TiNiAl2 (P3m1) | SevenNet-l3i5 (machine-learned potential) | heat of formation -0.25 eV atom⁻¹
GeSb (P63/mmc) | DFT-LDA | heat of formation 0.13 eV atom⁻¹
Be3CdS2Te2 (R3m) | PBEsol+D3(BJ) | heat of formation -0.51 eV atom⁻¹
Sc4GaN5 (R-3m) | GGA-PBEsol (remark: doubtful: it includes the strain energy of another functional's geometry) | heat of formation -1.70 eV atom⁻¹
Ga4SeS3 (Pm) | GGA-PBE (remark: doubtful: it relaxed to a cell whose proportions differ from the given one's by over 8%) | heat of formation -0.57 eV atom⁻¹
WMo3N4 (P-3m1) | RPBE (remark: doubtful: it includes the strain energy of another functional's geometry) | heat of formation -0.14 eV atom⁻¹
MgCd2ZnS4 (Pm) | GGA-PBEsol | heat of formation -0.87 eV atom⁻¹
SiSn (I-4m2) | GGA-PBE | heat of formation 0.37 eV atom⁻¹